Calculated properties

## H at the (114)[1-10] Σ9 STGB of fcc Cu, solute concentration per unit boundary area: 0.92 nm⁻²
r2SCAN results
remark: this method missed its lab check; a lower structure may exist
minimum segregation energy over all sites, relative to the most stable bulk Cu site (negative if bound): -0.11 eV